Calculated properties

Calculations on Ti$_2$Bi (I4/mmm) with r2SCAN yield a largest atomic moment of 1.38 μB, a magnetisation of 0.00 T, a size of the spin polarisation at Fermi level of 0.0 % and a lead of parallel spins over the best other order of -96 meV per magnetic atom.

With r²SCAN+U, we obtain for Rb$_2$Li$_3$Mn$_3$O$_8$ (P222) a largest atomic moment of 3.15 μB, a magnetisation of 0.00 T and a lead of parallel spins over the best other order of -39 meV per magnetic atom.

Calculations on monocalcium ferrite (I-4) with r²SCAN+U yield a largest atomic moment of 3.72 μB, a magnetisation of 0.00 T and a lead of parallel spins over the best other order of -285 meV per magnetic atom. Experiment gives CaFe2O4 (Pnma) an ordered moment of 4 μB (for Fe, 4.2 K).

Calculations on stannite-type Cu$_2$FeGeSe$_4$ with r2SCAN yield a largest atomic moment of 3.28 μB, a magnetisation of 0.00 T and a lead of parallel spins over the best other order of -19 meV per magnetic atom.